Calculated properties

aqueous [Sn(NO3)2(H2O)2], roughly pentagonal pyramidal, singlet, ligand bound by 4 O; ligand, in any protonation state: nitrate | B3LYP-D4/C-PCM with no outer waters | oxygen–hydrogen bond length for the most positive hydrogen 0.972 Å | zero-point energy correction 205.3 kJ mol⁻¹ | co-ordination number of the tin centre 6
W_4 adsorbed on TMS-functionalized α-cristobalite SiO2(101) (2.4 O-TMS and 2.4 OH groups per nm²), lowest in energy among the heaped or upright isomers | r2SCAN+rVV10 (remark: may include a change of the surface itself; an atom lies within the surface) | min. d(W–W), intracluster 2.28 Å | nearest-neighbour distance to surface H 2.23 Å | total Bader charge of the cluster 0.31 e | Σm_Hirshfeld over the cluster atoms (spin only) 0.2 μ_B | adhesion energy from a single-point free-cluster reference at the supported geometry (positive if bound) 2.37 eV
Mo2C (Pbcn), vacancy-mediated La diffusion, on the Mo site, paired with a V_Mo, axes a < c < b | RPBE on r2SCAN geometries (remark: not checked against measurements) | solute–vacancy binding energy (positive = attractive) 2.72 eV
a-In-Zn-O (cation ratio In:Zn = 1:1), O atom (neighbours Zn at 1.94 Å (which has 3 O), Zn at 2.01 Å (4 O), In at 2.11 Å (5 O), In at 2.19 Å (6 O); 2.62 Å from the defect) at an O vacancy with one H 2.7 Å away (charge 0; as H on metal; the missing O was bonded to 2 In and 1 Zn; the metals nearest to the vacant site are In at 1.7 Å, Zn at 2.1 Å, In at 2.2 Å, In at 3.1 Å and Zn at 3.7 Å) | LAK on r2SCAN geometries (remark: not checked against measurements; a learned potential made the glass; this form is never the stable one in HSE06) | contact hyperfine parameter for O-17 -30.4 MHz | ¹⁷O HFC tensor principal value of least magnitude -23.0 MHz | principal ¹⁷O HFCC (middle in magnitude) -23.0 MHz | largest-magnitude principal component of the oxygen-17 hyperfine interaction -45.3 MHz
InAl3P4 (P-43m), point defect Li(i), atomically ordered alloy, growth limit most favourable to defect formation, lithium chemical potential of -0.98 eV measured from the element | r2SCAN with HSE06 band edges (remark: a lower state may be missing; not checked against measurements) | formation energy in the +1 charge state with the Fermi level at the valence band maximum -0.78 eV | formation energy for EF in the middle of the band gap 0.42 eV
amorphous In-Zn oxide (In:Zn = 1:5), Zn atom (bonded to 3 O and 1 H; to 4 O without the defect; 1.71 Å from the defect) at an O vacancy holding one H (charge +1; as H on metal; the missing O was bonded to 4 Zn; nearest metals Zn at 1.9 Å, Zn at 2.0 Å, Zn at 2.1 Å, Zn at 3.1 Å and Zn at 3.1 Å) | r²SCAN (remark: such values missed their lab check; a learned potential made the glass; the sign means little, as η is near 1) | ⁶⁷Zn C_Q -12.5 MHz | EFG asymmetry parameter η 0.97
gas-phase reaction GaMe2(CF3) → GaMe2 + CF3 | a collision-limit estimate on CCSD(T)//PBE0-D3(BJ) (remark: not checked against measurements) | upper-bound log10 k(p→∞) at 200 °C, with k in s⁻¹ -17.3 | upper-bound log10 k(p→∞) at 300 °C, with k in s⁻¹ -11.0 | upper-bound log10 k(p→∞) at 400 °C, with k in s⁻¹ -6.7
CdTe (F-43m), under uniaxial strain perpendicular to (100), in-plane lattice parameters fixed | r²SCAN (remark: past the first instability in r2SCAN) | ΔV/V0 at 27% tensile strain 27.0 % | ΔV/V0 at 30% tensile strain 30.0 % | ΔV/V0 at 33% tensile strain 33.0 % | ΔV/V0 at 36% tensile strain 36.0 % | ΔV/V0 at 39% tensile strain 39.0 % | ΔV/V0 at 42% tensile strain 42.0 %
bare hexagonal La2O3(0001), Cl atom (in Cl3Si; bonded to Si, and to La of the surface; one of 3 alike) of reacted SiCl4 (split into Cl3Si (on La and O) and Cl (on La)), coverage 0.83 per nm² | HSE06 ΔSCF on r2SCAN+rVV10 geometries (remark: not checked against measurements; other products may be lower; a little less sure, as it converged slowly) | Cl 2p3/2 XPS chemical shift referenced to the Cl atom bonded to Si in the free SiCl4 molecule -1.35 eV
monoclinic ZrO2 (P2_1/c), Ti(Zr)-Si(Zr), charge +1, spin 1/2, about C1 symmetry, nucleus: Ti with 6 O at 1.81 to 2.29 Å, part of the defect, 4.85 Å from the atom with the most spin | HSE06 (remark: transition-metal guests' couplings missed their lab check; a lower, rearranged state exists) | ⁴⁷Ti principal hyperfine coupling constant (smallest in magnitude) -0.05 MHz | principal titanium-47 hyperfine parameter of intermediate magnitude 0.15 MHz | ⁴⁷Ti principal hyperfine coupling constant (largest in magnitude) 0.17 MHz | core spin-polarisation contribution to the ⁴⁷Ti Fermi contact term -0.01 MHz
cubic SrTiO3 (Pm-3m) doped with H on 1.23% of the O sites (6.2×10²⁰ cm⁻³), periodic neutral impurities, r2SCAN lattice of the undoped host, spin-orbit coupling neglected | LAK on r2SCAN geometries (remark: the same calculation in HSE06 missed its lab check) | theoretical band gap change of the undoped host at the same electron concentration in a jellium background 0.053 eV | electron optical effective mass (undoped host, same electron concentration, jellium background) 0.750 m_e | bare plasma energy of the jellium-doped host at the same electron density 1.07 eV
Be+Hf co-substituted rocksalt GaN (cation-site fractions: 25% Be, 25% Hf), zero external stress, random alloy modelled by one Ga24Be12Hf12N48 SQS | LDA (remark: the same calculation in HSE06 missed its lab check) | theoretical band gap (counting any defect levels) 1.96 eV